First-principles data

Au4 Cu4 In1 in Cm; r²SCAN-L (remark: doubtful: it includes the strain energy of another functional's geometry); formation energy: -0.01 eV per atom
Al2 Ge2 Sr3, (010) slab, thickness of about 7 Å, with substitution of the outermost Al by Ga; r2SCAN; work function: 3.45 eV